Calculated properties

When the reaction SiH3Cl* → SiH3* + Cl* on Si-terminated NbSi2(10-12) precovered with 3.9 N(CH3)2 per nm² (1.53 nm² cell) is calculated with optB88-vdW//rev-vdW-DF2 (remark: the same calculation in rev-vdW-DF2 missed its lab check on clean surfaces' barriers; the surface itself rearranges; the layer rearranges into a higher form than its reference, and a lower one may exist; only an estimate, as no saddle converged), the reverse barrier referenced to the products adsorbed separately is 1.16 eV.

When a surface Co atom (bonded to 9 Co, and to C of the adsorbate; 0.1 Å above the adsorbate-free surface's top heavy atom) beside intact adsorbed Pt(MeCp)Me3 on clean Co(0001) surface (adsorbate coverage of 1.19 per nm²) is calculated with RPBE ΔSCF on r2SCAN+rVV10 geometries (remark: its lab check passed, but had no case like this; its calibration, in a metal, may not carry over; at best metastable, as a reacted form is lower; about the mean of a spin-split line), the Co 2p3/2 binding energy (referenced to the Fermi level, calibrated to one measured line) is 778.16 eV.

When silicon hopping between interstitial positions in TaTiN2 (I41/amd) (ordered phase of the alloy) is calculated with HSE06 on r2SCAN geometries (remark: not checked against measurements; sensitive to the numerical settings; a hybrid on so coarse a k-mesh is unreliable in a metal), the E_m along [100] is 1.71 eV.

When interstitial H in amorphous In-Hf-Zn oxide (In:Hf:Zn = 3:1:2) (145-atom sample no. 1, Fermi level at the conduction band minimum, against ½H2) is calculated with DD-PBE0 (remark: a learned potential made the glass; not checked against measurements), the site-minimum formation energy, charge +1 is -0.47 eV, the E_form at the most stable site (q = -1, hydride only for q = -1) is -0.21 eV and the formation energy of the charge -1 defect at its most stable site as an OH group with two electrons trapped alongside is -0.99 eV.